First-principles data

* 4H-SiC, titanium dopant on a carbon site, on the 2b site with 4 Si neighbours at a mean 1.88 Å: DD-RSH-CAM distance from the Ti atom to its nearest neighbour, Si (charge 0) 2.17 Å, displacement of the Ti atom from the lattice site (charge 0) 1.27 Å, distance from the Ti atom to its nearest neighbour, Si (charge -1) 2.18 Å, displacement of the Ti atom from the lattice site (charge -1) 1.19 Å
* ordered Ge₀.₂₅Si₀.₇₅ [P-4m2], titanium dopant on a germanium site, an ordered alloy: r2SCAN distance from the Ti atom to its nearest neighbour, Si (charge 0) 2.45 Å, displacement of the Ti atom from the lattice site (charge 0) 0.73 Å